Calculated properties

crystal  symmetry  case  functional  remark  result
CsZn4P3  P4/mmm  Se substituting for P (8-fold site), 1 in 12  hybrid DFT (HSE06)  -  theoretical widest gap near the Fermi level 0.528 eV; theoretical gap between filled and empty levels 0.000 eV
NbIr  P4/mmm  substitutional rhenium impurity at the iridium site, 1 in every 16 substituted  MACE-MPA-0 (machine-learned potential)  -  substitution energy 1.37 eV
Pb₈Sn₂Se₃S₃Te₄  Amm2  -  r2SCAN-L  doubtful: it includes the strain energy of another functional's geometry  energy of formation -0.51 eV/atom
Pd₃Te₈  R3̄  neutral missing palladium atom, 33 atoms per supercell  hybrid DFT (HSE06)  -  density of states within about 0.4 eV of the Fermi level 0.411 states/eV per atom
Ru₃Pt₂Ni(010)  Cm  thickness t = 5.4 Å  hybrid DFT (HSE06)  doubtful: it includes the strain energy of another functional's geometry  surface energy 2.21 J/m2
Sb₂S₂Te  R3m  -  PBEsol+D3(BJ)  -  mean electron mass 0.52 m_e
La₂Ir₃CoSi₄  P4̄m2  -  DFT (PBEsol)  doubtful: it relaxed to a cell whose proportions differ from the given one's by over 8%  density of states within about 0.4 eV of the Fermi level 0.516 states/eV per atom
K2Pd3Te4  Fmmm  (001) surface, 13.5 Å film  hybrid DFT (HSE06)  -  electron affinity 2.94 eV